Calculated properties

According to DFT (r2SCAN), Au_Nb in B-Nb2O5 has a distance from the Au atom to its nearest neighbour, O (charge +4) of 1.91 Å, a displacement of the Au atom from the lattice site (charge +4) of 0.34 Å, a distance from the Au atom to its nearest neighbour, O (charge +3) of 1.96 Å, a displacement of the Au atom from the lattice site (charge +3) of 0.31 Å, a distance from the Au atom to its nearest neighbour, O (charge -2) of 1.96 Å and a displacement of the Au atom from the lattice site (charge -2) of 0.17 Å.